Simulation summary

Within PET-OMat-S (machine-learned potential), hexagonal NTa2 [P-31m] (ε_[0001] = -1.2%, uniaxial) is found to have a volume of 13.4 Å3/atom.